{"formula": "4H-silicon carbide", "case": "Al interstitial, polytype 4H, total charge Q = +1", "xc": "PBEsol", "remark": "from a small supercell, whose images affect the defect strongly", "minimum principal value of the onsite force-constant tensor Φii of the aluminum atom [eV/Å²]": 18.9, "intermediate principal on-site spring constant k_mid of aluminum [eV/Å²]": 21.6, "Al self-force constant along the stiffest principal axis [eV/Å²]": 38.7}